3C-SiC (space group F-43m, no. 216), Be-on-C substitution, neutral charge state, spin moment 2 μB, defect density 1×10²⁰ cm⁻³; HSE06 (partly with r2SCAN force constants) + T-matrix and Boltzmann transport (remark: the same calculation in r2SCAN missed its lab check; leaves out scattering by the defect's spin or reorientation; may not be converged in the phonon mesh; from a small supercell, whose images affect the defect strongly); lattice thermal conductivity at 300 K with a boundary scattering length of 20 nm 27.1 W/mK; lattice thermal conductivity at 300 K with a boundary scattering length of 100 nm 52.7 W/mK; lattice thermal conductivity at 300 K with a boundary scattering length of 1000 nm 80.2 W/mK
β-Ga2O3 (space group C2/m, no. 12), Sb-on-Ga substitution, neutral defects on octahedrally coordinated Ga sites at 1×10²⁰ cm⁻³, lattice constants a > c > b; PBEsol (partly with r2SCAN force constants) + T-matrix and Boltzmann transport (remark: the same calculation in r2SCAN missed its lab check); a-axis phonon thermal conductivity at 300 K 9.31 W/mK; κph (∥ b, T = 300 K) 15.8 W/mK; phonon thermal conductivity normal to the (001) plane at 300 K 12.4 W/mK
In1 P1, Sb-on-In substitution, with 1 × 10²⁰ cm⁻³ of charge-neutral defects; PBEsol (partly with r2SCAN force constants) + T-matrix and Boltzmann transport (remark: the same calculation in r2SCAN missed its lab check; from a small supercell, whose images affect the defect strongly; the force constants are rough); κL (300 K, defect mass perturbation only) 50.3 W/mK; LTC at 300 K with the defect modelled solely by changes in interatomic force constants 15.3 W/mK
wurtzite BeO (space group P63mc, no. 186), Si-on-Be substitution, +2 charge state, 1 × 10²⁰ defects per cm³, excluding scattering by free carriers, isotropic average; HSE06 (partly with r2SCAN force constants) + T-matrix and Boltzmann transport (remark: the same calculation in r2SCAN missed its lab check on dopants that give free carriers); κL (300 K, defect mass perturbation only) 245 W/mK
Al1 Sb1, Ge-on-Sb substitution, q = -1, n_def = 1 × 10²⁰ cm⁻³, no scattering by free carriers; PBEsol (partly with r2SCAN force constants) + T-matrix and Boltzmann transport (remark: the same calculation in r2SCAN missed its lab check on dopants that give free carriers; the defect's scattering is probably a little low); LTC at 300 K with the defect modelled solely by changes in interatomic force constants 38.3 W/mK
As1 In1, Cl-on-As substitution, q = +2, n_def = 1 × 10²⁰ cm⁻³, no scattering by free carriers; r2SCAN + T-matrix and Boltzmann transport (remark: this method missed its lab check on dopants that give free carriers; the host's gap nearly or wholly closes in this functional); κL (300 K, defect mass perturbation only) 22.8 W/mK
diamond (C), N at an interstitial site, neutral charge state with 1 unpaired electron; HSE06 (partly with r2SCAN force constants) + T-matrix and Boltzmann transport (remark: the same calculation in r2SCAN missed its lab check; leaves out scattering by the defect's spin or reorientation; from a small supercell, whose images affect the defect strongly); lattice contribution to the thermal conductivity at 300 K with 1 × 10¹⁷ defects per cm³ 2600 W/mK; phononic thermal conductivity at 300 K with 1 × 10¹⁸ defects per cubic centimeter 2500 W/mK; lattice thermal conductivity at 300 K for a defect concentration of 1 × 10¹⁹ cm⁻³ 1930 W/mK; lattice contribution to the thermal conductivity at 300 K with 1 × 10²⁰ defects per cm³ 956 W/mK; lattice thermal conductivity at 300 K for a defect concentration of 1 × 10²¹ cm⁻³ 398 W/mK
β-Si3N4 (space group P63/m), P on N's site, 6h N site, charge +1, 1 unpaired electron, no free-carrier scattering, 1e20 defects/cm³, averaged over directions; PBEsol (partly with r2SCAN force constants) + T-matrix and Boltzmann transport (remark: the same calculation in r2SCAN missed its lab check on dopants that give free carriers; leaves out scattering by the defect's spin or reorientation; this method makes the pure crystal's conductivity far too high; rough, as an atom is too loosely held to be harmonic); κL (300 K, defect mass perturbation only) 135 W/mK